Calculated properties

When the vacancy–Zr complex (VSi–ZrSi) in α-quartz silicon dioxide [P3_221, no. 154] (charge -1, spin 1/2, about C1 symmetry, nucleus: O with 1 O at 1.32 Å and 1 Si at 1.71 Å, 1.32 Å from the atom with the most spin) is calculated with DD-PBE0 on HSE06 geometries, the isotropic ¹⁷O hyperfine constant A_iso is -39.3 MHz, the b(¹⁷O) in A∥ = a + 2b is -54.0 MHz, the ¹⁷O CQ is -14.3 MHz and the spin density integrated over the atom's Voronoi cell is 0.275 electrons.
We ran PBEsol on HSE06 geometries on C on O's site in HfO2 [Pca21] (charge +1, spin 1/2, on the O site with 4 Hf at a mean 2.18 Å, about C1 symmetry, nucleus: O with 1 C at 1.44 Å and 4 Hf at 2.13 to 2.74 Å, 1.44 Å from the atom with the most spin) (remark: the electron may be partly the host's own) and found that its isotropic ¹⁷O hyperfine constant A_iso is -5.04 MHz, its b(¹⁷O) in A∥ = a + 2b is -17.9 MHz, its ¹⁷O CQ is -7.38 MHz and its spin density integrated over the atom's Voronoi cell is 0.107 electrons.